Calculated properties

Q: What does HSE06 on r2SCAN geometries give for an O atom (bonded to 2 In and 2 Ga; to 1 In, 2 Ga and 1 Zn without the defect; 2.03 Å from the defect) at an O vacancy (charge +2; the missing O was bonded to 3 In; nearest metals In at 2.2 Å, In at 2.3 Å, In at 2.4 Å, Zn at 2.8 Å and Ga at 3.4 Å) in amorphous InGaZnO4 (cooled at 3 K/ps) (remark: such values missed their lab check; a learned potential made the glass; includes a lasting rearrangement of the glass)?
A: The ¹⁷O quadrupole coupling constant (C_Q) is 3.15 MHz.